DFT results

| Compound | Theory | Remark | Result |
|---|---|---|---|
| BaSnO$_{3}$(100) with a Ge(110) overlayer, coincidence cell 4 | r²SCAN+rVV10 | - | work of separation per unit area 1.23 J/m2; shortest nearest-neighbor distance across the interface 1.84 Å; interface dipole Δ 0.813 eV |
| bilayer Ti2AsTe2 | r²SCAN+rVV10 | this method failed a lab check: work of separation | separation energy per unit area 0.367 J/m2 |